Crystal	Space group	System	Theory	Remark	Result
β-Si₃N₄(0001) surface with 6.0 NH₂ and 6.0 NH groups per nm²	-	surface N atom (bonded to 2 Si, and to Hf of the adsorbate; 1.4 Å below the adsorbate-free surface's top heavy atom) beside the adsorbed product of the step Hf-N-H* + WF6 → Hf-N-WF5* + HF (earlier: HfCl4 binds at N-H and loses Cl as HCl, then NH3 replaces the grafted group's Cl with NH2, releasing HCl (three times)), areal coverage of 0.67 per square nanometer	r2SCAN ΔSCF on r2SCAN+rVV10 geometries	its lab check passed, but had no case like this; the product may have lower forms	N 1s binding energy (referenced to the vacuum level of the adsorbate-free surface, calibrated to one measured line) 399.99 eV; N 1s core-level shift with respect to the substrate line -0.43 eV; N 1s core-level shift excluding final-state screening, relative to the same line of the substrate -0.22 eV; core-hole screening contribution to the N 1s BE shift relative to the substrate signal -0.21 eV
Si substituted at the Ta position in non-crystalline Ta₂N	-	site-averaged	r2SCAN	not checked against measurements; a learned potential made the glass; some hops don't start from their lowest state; sites were chosen for an easy hop of the host's atom	migration energy for exchange with a neighbouring Ta vacancy 0.32 eV
Ag₂AlLi	Fm3̄m	structure optimized with r2SCAN	PBEsol + Boltzmann transport with a constant relaxation time	the same calculation in r2SCAN missed its lab check on Hall coefficients for a constant mean free path	weak-field ordinary Hall coefficient at 295 K 0.466 ×10⁻¹⁰ m³/C
an isolated pair of neutral Be and C atoms	-	lowest electronic state found, relative to the separate atoms	scalar-relativistic Hartree-Fock	not checked against measurements	potential energy of interaction with the atoms 1.2 Å apart 1.406 eV; potential energy of interaction with the atoms 1.3 Å apart -0.509 eV; potential energy of interaction with the atoms 1.4 Å apart -1.597 eV
wurtzite OZn	P6₃mc	C-for-O substitution (CO), Cs geometry, charge q = 0	PBEsol at r2SCAN's lattice	-	⟨d(C–Zn)⟩ (defect C, 4 neighbors, 72-site cell, 1 k-point) 1.981 Å
aqueous Si-O bond rupture in the Si(NH₂)(OH)₂-OSiH₃ cluster model of Si oxynitride with HF as the etching species	-	3 extra explicit H2O, [etchant] = 1 M, associative pathway	r2SCAN-D4/SMD//B3LYP-D4	this method missed its lab check	relative free energy ΔG of the adduct INT3 at 25 °C with the separated reactants as reference 14.0 kJ/mol; ΔG(isolated reactants → Si–O cleavage TS4) at 25 °C 18.1 kJ/mol; G_rel of the product complex (25 °C, reference: infinitely separated reactants) -32.7 kJ/mol
NbOI₂-type NbOBr₂ monolayer	-	at -2% strain along the halogen-bridged axis with the other axis held, in a form with the cell's two metals shifted opposite ways, on the polar form's lattice	r2SCAN+rVV10	not checked against measurements	energy change on going from the polar form to this one 8.51 meV per 8-atom cell
isolated Ir adatom at the A-type step (square microfacet) of Rh(111)	-	-	transition-state theory on RPBE with PBEsol's prefactor	the same calculation in r2SCAN+rVV10 missed its lab check on barriers; the adatom is metastable, as it's lower once it enters or rearranges the surface	Γ_edge per path for hops along the step foot at 25 °C 0.016 s⁻¹; Γ_edge per path for hops along the step foot at 100 °C 12 s⁻¹; Γ_edge per path for hops along the step foot at 250 °C 24000 s⁻¹; Γ_edge per path for hops along the step foot at 400 °C 1.6e+06 s⁻¹
perovskite SrHfO3	-	(110) film at -2% biaxial strain, space group Pnma, pseudocubic axes a ≤ b	PBEsol	the same calculation in PBEsol on the r2SCAN+rVV10 structure missed its lab check	aa component of the electronic dielectric tensor 4.46; relative permittivity at optical frequencies for E ∥ b 4.46; clamped-ion dielectric constant in the c direction 4.41
clean W(110) surface	-	reaction Zr(NMe2)4 → Zr(NMe2)3* + NMe2* (Zr(NMe2)4 = tetrakis(dimethylamido)zirconium) at a full inhibitor layer of acetic acid (bound by AcOH → C2H3O2* + ½ H2; 7.4 per nm²), 10 Pa gas pressure, 1.48 nm² cell	transition-state theory on rev-vdW-DF2//r2SCAN+rVV10	not checked against measurements; from a constrained structure, not a true saddle; the final products' energy is unknown; the inhibitors move aside, over an unknown barrier; with estimated vibrations	log10 of the net rate per site in s⁻¹ at 150 °C, ignoring competing reactions -77.4; log10 of the net rate per site in s⁻¹ at 250 °C, ignoring competing reactions -63.9; log10 of the net rate per site in s⁻¹ at 350 °C, ignoring competing reactions -54.7
gas-phase reaction Zn(C2H5)(dmap) → Zn(dmap) + C2H5	-	dmap: 1-dimethylamino-2-propoxide	a collision-limit estimate on PBE0-D3(BJ) with Lindemann falloff	not checked against measurements	log10(k_max / s⁻¹) at 300 °C in 100 Pa N₂, with k_max an upper bound on the rate constant -5.1
Al₃Zr₄	P6/mmm	off-center C on the Al site	r2SCAN	another form has nearly the same energy	relaxation volume in a 189-site supercell -8.2 Å3; d_min(defect–Al) 2.18 Å; C defect-atom offset from the site center, Δr 0.90 Å; net atomic charge of the C defect atom from Bader analysis -2.18 e
Zr2Au	I4/mmm	r2SCAN structure	r2SCAN with spin–orbit coupling + Boltzmann transport with a constant relaxation time	the same calculation in r2SCAN missed its lab check on Hall coefficients for a constant mean free path; the lattice has imaginary phonons at 295 K in one or more functionals	ordinary Hall coefficient R0 at 295 K in a weak field parallel to a (negative for electron-like carriers) 6.11 ×10⁻¹⁰ m³/C; ordinary weak-field Hall coefficient at 295 K with the field along the c axis (negative for electron-like carriers) 1.08 ×10⁻¹⁰ m³/C; directionally averaged low-field Hall coefficient R0 at T = 295 K 4.43 ×10⁻¹⁰ m³/C
missing O atom near the interface of amorphous La₂O₃ with amorphous SiO₂	-	0.5 Å into the amorphous La2O3 from interface 1, total charge +2, reaction: H in the O vacancy + H on a nearby anion → the vacancy + H2	r2SCAN	one path at one site in one model; the end is hardly a minimum; more than one step, with one saddle converged; only H's modes are counted; not checked against measurements	ΔZPE of the forward barrier for H -0.148 eV; zero-point energy correction to the forward activation energy, with deuterium -0.105 eV; zero-point shift of the backward barrier, protium -0.011 eV; ΔE_ZPE,rev (D) -0.007 eV; ZPE correction to the reaction energy (H) -0.137 eV; zero-point energy correction to the reaction energy, with deuterium -0.097 eV
amorphous Al₂O₃ slab terminated by 7.2 F per nm²	-	reaction aniline → NHPh* + H* (by N-H scission), 1.11 nm² of surface per supercell	optB88-vdW//r2SCAN+rVV10	r2SCAN+rVV10 missed its lab check on barriers; one patch of a glass that a learned potential made; the slab has a lower form	transition-state energy relative to the separated reactants -0.26 eV
gaseous MoF4⁻	-	quartet, anion of: molybdenum tetrafluoride	r2SCAN-D4//ωB97X-D3(BJ)	the doublet is spin-contaminated, so the true gap may differ much	doublet–quartet electronic energy gap (ED − EQ) 0.37 eV